DFT results

AsTe3 [No. 12], no spin by r2SCAN+rVV10 => mean atomic volume 29.7 Å³/atom